Calculated properties

Task: estimate the DFT-PBEsol result for Mg-substituted polar orthorhombic Hf0.5Zr0.5O2 with Mg on 3.12% of cation sites, having compensating vacancies on 1.56% and uncompensated vacancies on 3.12% of its O sites (stress-free, one quasi-random Zr16Hf15MgO61 cell, single domain, axis 1 the long one and 3 along the polarization as counted from fluorite) (remark: not checked against measurements).
Answer: piezo coefficient d33 -2.7 pm/V, piezo coefficient d31 -0.7 pm/V, piezo coefficient d32 -2.1 pm/V, piezo coefficient d15 0.1 pm/V, piezo coefficient d24 13.2 pm/V and substrate-clamped piezoelectric response d33,f along c -3.57 pm/V

Task: estimate the DFT-PBEsol result for Al,Si-codoped polar orthorhombic (Pca2_1) HfO2 with Al on 12.5% and Si on 6.25% of the cation sites and compensating vacancies on 3.12% of the O sites (stress-free, one quasi-random Hf26Al4Si2O62 cell, single domain, axis 1 the long one and 3 along the polarization as counted from fluorite) (remark: not checked against measurements; uncertain, as one strain is very soft).
Answer: piezo coefficient d33 -3.5 pm/V, piezo coefficient d31 0.1 pm/V, piezo coefficient d32 -3.1 pm/V, piezo coefficient d15 -4.5 pm/V and piezo coefficient d24 17.1 pm/V

Task: estimate the DFT-HSE06 result for polar orthorhombic (Pca21) HfO2 with Zr on 50% of the cation sites, with the dopants filling adjacent cation planes in turn, normal to the polar phase's a axis (stress-free, Hf16Zr16O64 cell, single domain, axis 1 the long one and 3 along the polarization as counted from fluorite) (remark: not checked against measurements).
Answer: piezo coefficient d33 -1.7 pm/V, piezo coefficient d31 -4.0 pm/V, piezo coefficient d32 -2.0 pm/V, piezo coefficient d15 -3.5 pm/V, piezo coefficient d24 6.2 pm/V and substrate-clamped piezoelectric response d33,f along c -3.33 pm/V

Q: What does r2SCAN+rVV10 give for (Mg, Zr)-codoped w-AlN with Mg on 4.17% and Zr on 4.17% of cation sites (stress-free, one quasi-random Al44Mg2Zr2N48 cell, single domain) (remark: this method missed its lab check)?
A: The piezo coefficient d33 is 6.8 pm/V, the piezo coefficient d31 is -2.7 pm/V, the piezo coefficient d15 is -2.8 pm/V and the substrate-clamped piezoelectric response d33,f along c is 5.04 pm/V.

Task: estimate the DFT-PBEsol result for La,Ge-codoped polar orthorhombic (Pca2_1) Hf0.5Zr0.5O2 with La on 6.25% and Ge on 3.12% of the cation sites and compensating vacancies on 1.56% of the O sites (stress-free, one quasi-random Zr15Hf14La2GeO63 cell, single domain, axis 1 the long one and 3 along the polarization as counted from fluorite) (remark: not checked against measurements).
Answer: piezo coefficient d33 -2.0 pm/V, piezo coefficient d31 -1.8 pm/V, piezo coefficient d32 -2.0 pm/V, piezo coefficient d15 -1.1 pm/V, piezo coefficient d24 11.1 pm/V and substrate-clamped piezoelectric response d33,f along c -3.32 pm/V

Task: estimate the DFT-r2SCAN result for w-Al0.75Sc0.25N with 6.25% O on the anion sublattice and 2.08% compensating vacancies on the cation sublattice (stress-free, one quasi-random Al35Sc12N45O3 cell, single domain) (remark: the same calculation in r2SCAN+rVV10 missed its lab check).
Answer: piezo coefficient d33 12.0 pm/V, piezo coefficient d31 -4.5 pm/V, piezo coefficient d15 -2.5 pm/V and substrate-clamped piezoelectric response d33,f along c 7.81 pm/V

Q: What does r2SCAN+rVV10 give for polar orthorhombic (Pca21) ZrO2 with Al on 18.8% of the cation sites and compensating vacancies on 4.69% of the O sites (stress-free, one quasi-random Zr26Al6O61 cell, single domain, axis 1 the long one and 3 along the polarization as counted from fluorite) (remark: not checked against measurements; the polar phase is strongly distorted; functionals disagree widely)?
A: The piezo coefficient d33 is -0.6 pm/V and the substrate-clamped piezoelectric response d33,f along c is -1.22 pm/V.

Task: estimate the DFT-PBEsol result for wurtzite Al0.67Sc0.33N with Lu on 12.5% of the cation sites (stress-free, one quasi-random Al26Sc16Lu6N48 cell, single domain) (remark: the same calculation in r2SCAN+rVV10 missed its lab check).
Answer: piezo coefficient d33 57.6 pm/V, piezo coefficient d31 -20.3 pm/V, piezo coefficient d15 -1.9 pm/V and substrate-clamped piezoelectric response d33,f along c 21.52 pm/V